First-principles data

Formula; Space group; Method; Remark; Result
Al5As4Sb; R3m; PBEsol; -; CBM effective mass 0.32 m_0
SnHfSi2O8; P2/m; PBEsol; without LO-TO splitting; ω_max(Γ) 895 cm⁻¹